{"formula": "VIr3", "sg": "Pm-3m", "xc": "PBEsol", "remark": "not checked against measurements", "λep": 0.276, "electron–phonon transport coupling parameter": 0.296, "logarithmic mean phonon energy, ω_log [meV]": 19.3}
{"formula": "rock salt Al0.67Sc0.33N with Y on 8.33% of the cation sites", "case": "stress-free, one quasi-random Al28Sc16Y4N48 cell", "xc": "LDA", "remark": "the same calculation in r2SCAN+rVV10 missed its lab check", "energy above the wurtzite phase [meV per formula unit]": 35.7}